Computed values

- SnGe7 (P-43m), (100) surface, ending in SnGe over 2 Ge and, on the other side, ending in 2 Ge over 2 Ge and 2 Ge: r2SCAN mean surface excess energy per unit area 0.99 J/m2, isotropic part of the mean tensile surface stress 1.1 N/m